Rh2InSn (I4/mmm), (100) surface, 8.7 Å film | WC | vacuum work function 4.45 eV